According to r²SCAN+U, an upper bound, LiMnF3 (P3c1) has a potential well depth ΔE of the polar state of -15.1 meV atom⁻¹ and a polarisation reversal barrier of 96.4 meV atom⁻¹.
According to DFT-PBEsol, Nb2BSe (P63/mmc) has a V/N of 14.8 Å³/atom.